DFT results

scalar-relativistic LDA gives a single gas-phase pair of neutral Ga and Ba atoms (lowest electronic state found, relative to the separate atoms) (remark: not checked against measurements) a pair interaction energy at an interatomic distance of 0.3 Å of 10143.0 eV, a pair interaction energy at an interatomic distance of 0.35 Å of 6857.2 eV, a pair interaction energy at an interatomic distance of 0.4 Å of 4779.9 eV, a pair interaction energy at an interatomic distance of 0.45 Å of 3353.2 eV, a pair interaction energy at an interatomic distance of 0.5 Å of 2418.8 eV and a pair interaction energy at an interatomic distance of 0.6 Å of 1355.8 eV.
scalar-relativistic r2SCAN gives an isolated pair of neutral Co and Sb atoms (lowest electronic state found, relative to the separate atoms) (remark: not checked against measurements) a pair interaction energy at an interatomic distance of 0.3 Å of 8601.8 eV, a pair interaction energy at an interatomic distance of 0.35 Å of 5802.2 eV, a pair interaction energy at an interatomic distance of 0.4 Å of 4050.2 eV, a pair interaction energy at an interatomic distance of 0.45 Å of 2921.6 eV, a pair interaction energy at an interatomic distance of 0.5 Å of 2099.0 eV and a pair interaction energy at an interatomic distance of 0.6 Å of 1115.3 eV.
scalar-relativistic PBE0 gives a single gas-phase pair of neutral Hf and Re atoms (lowest electronic state found, relative to the separate atoms) (remark: not checked against measurements; lacks spin-orbit coupling, which matters here) a pair interaction energy at an interatomic distance of 1.8 Å of 0.243 eV and a pair interaction energy at an interatomic distance of 2 Å of -2.376 eV.
scalar-relativistic r2SCAN gives a single gas-phase pair of neutral Li and Os atoms (lowest electronic state found, relative to the separate atoms) (remark: not checked against measurements; lacks spin-orbit coupling, which matters here) a pair interaction energy at an interatomic distance of 1.3 Å of 6.908 eV, a pair interaction energy at an interatomic distance of 1.4 Å of 4.176 eV, a pair interaction energy at an interatomic distance of 1.5 Å of 2.322 eV, a pair interaction energy at an interatomic distance of 1.6 Å of 0.989 eV, a pair interaction energy at an interatomic distance of 1.8 Å of -0.725 eV and a pair interaction energy at an interatomic distance of 2 Å of -1.589 eV.
scalar-relativistic Hartree-Fock gives a single gas-phase pair of neutral Al and I atoms (lowest electronic state found, relative to the separate atoms) (remark: not checked against measurements) a pair interaction energy at an interatomic distance of 2 Å of -0.064 eV and a pair interaction energy at an interatomic distance of 2.2 Å of -1.973 eV.
scalar-relativistic CCSD(T) predicts that a single gas-phase pair of neutral He and Ba atoms (lowest electronic state found, relative to the separate atoms) (remark: not checked against measurements) has a pair interaction energy at an interatomic distance of 1.4 Å of 8.860 eV, a pair interaction energy at an interatomic distance of 1.5 Å of 6.404 eV, a pair interaction energy at an interatomic distance of 1.6 Å of 4.614 eV, a pair interaction energy at an interatomic distance of 1.8 Å of 2.402 eV, a pair interaction energy at an interatomic distance of 2 Å of 1.296 eV and a pair interaction energy at an interatomic distance of 2.2 Å of 0.758 eV.
scalar-relativistic PBE0 gives a single gas-phase pair of neutral Ga and Rb atoms (lowest electronic state found, relative to the separate atoms) (remark: not checked against measurements) a pair interaction energy at an interatomic distance of 0.25 Å of 11594.0 eV, a pair interaction energy at an interatomic distance of 0.3 Å of 7480.2 eV, a pair interaction energy at an interatomic distance of 0.35 Å of 4997.9 eV, a pair interaction energy at an interatomic distance of 0.4 Å of 3496.3 eV, a pair interaction energy at an interatomic distance of 0.45 Å of 2495.9 eV and a pair interaction energy at an interatomic distance of 0.5 Å of 1823.6 eV.
scalar-relativistic ωB97M-V predicts that a single gas-phase pair of neutral Cl and Fe atoms (lowest electronic state found, relative to the separate atoms) (remark: not checked against measurements) has a pair interaction energy at an interatomic distance of 0.2 Å of 8445.8 eV, a pair interaction energy at an interatomic distance of 0.25 Å of 5311.2 eV, a pair interaction energy at an interatomic distance of 0.3 Å of 3474.9 eV, a pair interaction energy at an interatomic distance of 0.35 Å of 2351.1 eV, a pair interaction energy at an interatomic distance of 0.4 Å of 1633.0 eV and a pair interaction energy at an interatomic distance of 0.45 Å of 1168.7 eV.
scalar-relativistic LDA gives a single gas-phase pair of neutral Ti and Zr atoms (lowest electronic state found, relative to the separate atoms) (remark: not checked against measurements) a pair interaction energy at an interatomic distance of 1.2 Å of 40.14 eV, a pair interaction energy at an interatomic distance of 1.3 Å of 22.59 eV, a pair interaction energy at an interatomic distance of 1.4 Å of 11.37 eV, a pair interaction energy at an interatomic distance of 1.5 Å of 4.313 eV, a pair interaction energy at an interatomic distance of 1.6 Å of 0.060 eV and a pair interaction energy at an interatomic distance of 1.8 Å of -3.665 eV.
scalar-relativistic MP2 predicts that a single gas-phase pair of neutral Nb and Os atoms (lowest electronic state found, relative to the separate atoms) (remark: not checked against measurements; lacks spin-orbit coupling, which matters here; less sure, as one determinant describes the pair poorly; far from CCSD(T), as second order isn't enough) has a pair interaction energy at an interatomic distance of 1.8 Å of -7.732 eV.
scalar-relativistic MP2 gives an isolated pair of neutral B and Br atoms (lowest electronic state found, relative to the separate atoms) (remark: not checked against measurements) a pair interaction energy at an interatomic distance of 0.125 Å of 8360.5 eV, a pair interaction energy at an interatomic distance of 0.15 Å of 6031.4 eV, a pair interaction energy at an interatomic distance of 0.2 Å of 3447.6 eV, a pair interaction energy at an interatomic distance of 0.25 Å of 2183.9 eV, a pair interaction energy at an interatomic distance of 0.3 Å of 1495.6 eV and a pair interaction energy at an interatomic distance of 0.35 Å of 1062.3 eV.
scalar-relativistic LDA predicts that a single gas-phase pair of neutral Ba and Hg atoms (lowest electronic state found, relative to the separate atoms) (remark: not checked against measurements) has a pair interaction energy at an interatomic distance of 0.4 Å of 9290.2 eV, a pair interaction energy at an interatomic distance of 0.45 Å of 6514.0 eV, a pair interaction energy at an interatomic distance of 0.5 Å of 4724.3 eV, a pair interaction energy at an interatomic distance of 0.6 Å of 2625.6 eV, a pair interaction energy at an interatomic distance of 0.7 Å of 1516.9 eV and a pair interaction energy at an interatomic distance of 0.8 Å of 922.5 eV.
scalar-relativistic LDA gives a single gas-phase pair of neutral Cd and Re atoms (lowest electronic state found, relative to the separate atoms) (remark: not checked against measurements) a pair interaction energy at an interatomic distance of 0.4 Å of 7994.8 eV, a pair interaction energy at an interatomic distance of 0.45 Å of 5519.8 eV, a pair interaction energy at an interatomic distance of 0.5 Å of 3918.0 eV, a pair interaction energy at an interatomic distance of 0.6 Å of 2128.7 eV, a pair interaction energy at an interatomic distance of 0.7 Å of 1217.9 eV and a pair interaction energy at an interatomic distance of 0.8 Å of 711.3 eV.
scalar-relativistic LDA predicts that a single gas-phase pair of neutral Hf and Bi atoms (lowest electronic state found, relative to the separate atoms) (remark: not checked against measurements) has a pair interaction energy at an interatomic distance of 1 Å of 342.4 eV and a pair interaction energy at an interatomic distance of 1.1 Å of 220.2 eV.
scalar-relativistic CCSD(T) gives a single gas-phase pair of neutral He and Ir atoms (lowest electronic state found, relative to the separate atoms) (remark: not checked against measurements) a pair interaction energy at an interatomic distance of 0.1 Å of 9429.7 eV, a pair interaction energy at an interatomic distance of 0.125 Å of 6432.2 eV, a pair interaction energy at an interatomic distance of 0.15 Å of 4582.4 eV, a pair interaction energy at an interatomic distance of 0.2 Å of 2532.7 eV, a pair interaction energy at an interatomic distance of 0.25 Å of 1541.2 eV and a pair interaction energy at an interatomic distance of 0.3 Å of 1010.1 eV.
scalar-relativistic MP2 gives an isolated pair of neutral Ar and Ca atoms (lowest electronic state found, relative to the separate atoms) (remark: not checked against measurements) a pair interaction energy at an interatomic distance of 0.5 Å of 835.9 eV, a pair interaction energy at an interatomic distance of 0.6 Å of 512.3 eV, a pair interaction energy at an interatomic distance of 0.7 Å of 334.9 eV, a pair interaction energy at an interatomic distance of 0.8 Å of 215.8 eV, a pair interaction energy at an interatomic distance of 0.9 Å of 139.3 eV and a pair interaction energy at an interatomic distance of 1 Å of 93.74 eV.
scalar-relativistic PBE0 predicts that a single gas-phase pair of neutral Ta and Au atoms (lowest electronic state found, relative to the separate atoms) (remark: not checked against measurements) has a pair interaction energy at an interatomic distance of 0.45 Å of 7601.6 eV, a pair interaction energy at an interatomic distance of 0.5 Å of 5340.4 eV, a pair interaction energy at an interatomic distance of 0.6 Å of 2705.9 eV, a pair interaction energy at an interatomic distance of 0.7 Å of 1484.1 eV, a pair interaction energy at an interatomic distance of 0.8 Å of 850.1 eV and a pair interaction energy at an interatomic distance of 0.9 Å of 502.0 eV.
scalar-relativistic LDA gives a single gas-phase pair of neutral Zn and Ga atoms (lowest electronic state found, relative to the separate atoms) (remark: not checked against measurements) a pair interaction energy at an interatomic distance of 1.2 Å of 38.05 eV, a pair interaction energy at an interatomic distance of 1.3 Å of 24.27 eV, a pair interaction energy at an interatomic distance of 1.4 Å of 15.43 eV, a pair interaction energy at an interatomic distance of 1.5 Å of 9.729 eV, a pair interaction energy at an interatomic distance of 1.6 Å of 6.017 eV and a pair interaction energy at an interatomic distance of 1.8 Å of 1.967 eV.
scalar-relativistic PBE0 gives an isolated pair of neutral He and Mo atoms (lowest electronic state found, relative to the separate atoms) (remark: not checked against measurements) a pair interaction energy at an interatomic distance of 0.07 Å of 9955.7 eV, a pair interaction energy at an interatomic distance of 0.1 Å of 5812.4 eV, a pair interaction energy at an interatomic distance of 0.125 Å of 4022.9 eV, a pair interaction energy at an interatomic distance of 0.15 Å of 2914.7 eV, a pair interaction energy at an interatomic distance of 0.2 Å of 1698.8 eV and a pair interaction energy at an interatomic distance of 0.25 Å of 1101.6 eV.
scalar-relativistic CCSD(T) gives a single gas-phase pair of neutral Cu and Nb atoms (lowest electronic state found, relative to the separate atoms) (remark: not checked against measurements) a pair interaction energy at an interatomic distance of 0.7 Å of 554.4 eV, a pair interaction energy at an interatomic distance of 0.8 Å of 315.2 eV, a pair interaction energy at an interatomic distance of 0.9 Å of 188.0 eV, a pair interaction energy at an interatomic distance of 1.5 Å of 10.39 eV, a pair interaction energy at an interatomic distance of 1.6 Å of 6.140 eV and a pair interaction energy at an interatomic distance of 1.8 Å of 1.591 eV.
scalar-relativistic ωB97M-V gives a single gas-phase pair of neutral Ne and Cr atoms (lowest electronic state found, relative to the separate atoms) (remark: not checked against measurements) a pair interaction energy at an interatomic distance of 2.6 Å of 0.192 eV and a pair interaction energy at an interatomic distance of 2.8 Å of 0.128 eV.
scalar-relativistic MP2 predicts that a single gas-phase pair of neutral Mg and Ba atoms (lowest electronic state found, relative to the separate atoms) (remark: not checked against measurements) has a pair interaction energy at an interatomic distance of 0.2 Å of 11541.9 eV, a pair interaction energy at an interatomic distance of 0.25 Å of 7130.0 eV, a pair interaction energy at an interatomic distance of 0.3 Å of 4750.5 eV, a pair interaction energy at an interatomic distance of 0.35 Å of 3282.1 eV, a pair interaction energy at an interatomic distance of 0.4 Å of 2311.9 eV and a pair interaction energy at an interatomic distance of 0.5 Å of 1247.9 eV.
scalar-relativistic Hartree-Fock gives a single gas-phase pair of neutral Ni and Ba atoms (lowest electronic state found, relative to the separate atoms) (remark: not checked against measurements) a pair interaction energy at an interatomic distance of 0.3 Å of 9404.6 eV, a pair interaction energy at an interatomic distance of 0.35 Å of 6319.8 eV, a pair interaction energy at an interatomic distance of 0.4 Å of 4438.9 eV, a pair interaction energy at an interatomic distance of 0.45 Å of 3126.6 eV, a pair interaction energy at an interatomic distance of 0.5 Å of 2230.9 eV and a pair interaction energy at an interatomic distance of 0.6 Å of 1224.0 eV.
scalar-relativistic Hartree-Fock predicts that an isolated pair of neutral Y and Re atoms (lowest electronic state found, relative to the separate atoms) (remark: not checked against measurements) has a pair interaction energy at an interatomic distance of 0.8 Å of 612.5 eV, a pair interaction energy at an interatomic distance of 0.9 Å of 373.1 eV and a pair interaction energy at an interatomic distance of 1 Å of 229.5 eV.
scalar-relativistic PBE0 predicts that a single gas-phase pair of neutral C and Tc atoms (lowest electronic state found, relative to the separate atoms) (remark: not checked against measurements) has a pair interaction energy at an interatomic distance of 1 Å of 27.64 eV, a pair interaction energy at an interatomic distance of 1.1 Å of 12.47 eV, a pair interaction energy at an interatomic distance of 1.2 Å of 3.749 eV, a pair interaction energy at an interatomic distance of 1.3 Å of -1.324 eV and a pair interaction energy at an interatomic distance of 1.4 Å of -4.174 eV.
scalar-relativistic MP2 gives a single gas-phase pair of neutral K and Sn atoms (lowest electronic state found, relative to the separate atoms) (remark: not checked against measurements) a pair interaction energy at an interatomic distance of 0.7 Å of 585.8 eV, a pair interaction energy at an interatomic distance of 0.8 Å of 361.0 eV, a pair interaction energy at an interatomic distance of 0.9 Å of 234.3 eV, a pair interaction energy at an interatomic distance of 1 Å of 157.9 eV, a pair interaction energy at an interatomic distance of 1.1 Å of 108.7 eV and a pair interaction energy at an interatomic distance of 1.2 Å of 75.42 eV.
scalar-relativistic MP2 predicts that a single gas-phase pair of neutral Se and Au atoms (lowest electronic state found, relative to the separate atoms) (remark: not checked against measurements) has a pair interaction energy at an interatomic distance of 0.5 Å of 3189.2 eV, a pair interaction energy at an interatomic distance of 0.6 Å of 1678.6 eV, a pair interaction energy at an interatomic distance of 0.7 Å of 955.8 eV, a pair interaction energy at an interatomic distance of 0.8 Å of 576.0 eV, a pair interaction energy at an interatomic distance of 0.9 Å of 355.0 eV and a pair interaction energy at an interatomic distance of 1 Å of 220.0 eV.
scalar-relativistic PBE0 predicts that a single gas-phase pair of neutral Ca and Mn atoms (lowest electronic state found, relative to the separate atoms) (remark: not checked against measurements) has a pair interaction energy at an interatomic distance of 1.8 Å of 2.978 eV, a pair interaction energy at an interatomic distance of 2 Å of 2.024 eV, a pair interaction energy at an interatomic distance of 2.2 Å of 1.511 eV, a pair interaction energy at an interatomic distance of 2.4 Å of 0.867 eV, a pair interaction energy at an interatomic distance of 2.6 Å of 0.466 eV and a pair interaction energy at an interatomic distance of 2.8 Å of 0.291 eV.
scalar-relativistic LDA gives an isolated pair of neutral C and W atoms (lowest electronic state found, relative to the separate atoms) (remark: not checked against measurements) a pair interaction energy at an interatomic distance of 0.2 Å of 7052.5 eV, a pair interaction energy at an interatomic distance of 0.25 Å of 4291.8 eV, a pair interaction energy at an interatomic distance of 0.3 Å of 2794.5 eV, a pair interaction energy at an interatomic distance of 0.35 Å of 1884.2 eV, a pair interaction energy at an interatomic distance of 0.4 Å of 1301.8 eV and a pair interaction energy at an interatomic distance of 0.45 Å of 922.5 eV.
scalar-relativistic ωB97M-V predicts that a single gas-phase pair of neutral B and In atoms (lowest electronic state found, relative to the separate atoms) (remark: not checked against measurements) has a pair interaction energy at an interatomic distance of 1.5 Å of 4.780 eV, a pair interaction energy at an interatomic distance of 1.6 Å of 2.505 eV, a pair interaction energy at an interatomic distance of 1.8 Å of -0.063 eV and a pair interaction energy at an interatomic distance of 2 Å of -1.087 eV.
scalar-relativistic MP2 gives a single gas-phase pair of neutral Xe and Bi atoms (lowest electronic state found, relative to the separate atoms) (remark: not checked against measurements; lacks spin-orbit coupling, which matters here) a pair interaction energy at an interatomic distance of 2 Å of 11.43 eV, a pair interaction energy at an interatomic distance of 2.2 Å of 6.071 eV, a pair interaction energy at an interatomic distance of 2.4 Å of 3.439 eV, a pair interaction energy at an interatomic distance of 2.6 Å of 2.206 eV, a pair interaction energy at an interatomic distance of 2.8 Å of 1.525 eV and a pair interaction energy at an interatomic distance of 3 Å of 0.844 eV.
scalar-relativistic LDA gives a single gas-phase pair of neutral Al and In atoms (lowest electronic state found, relative to the separate atoms) (remark: not checked against measurements) a pair interaction energy at an interatomic distance of 1.8 Å of 2.827 eV, a pair interaction energy at an interatomic distance of 2 Å of 0.080 eV, a pair interaction energy at an interatomic distance of 2.2 Å of -1.213 eV and a pair interaction energy at an interatomic distance of 2.4 Å of -1.720 eV.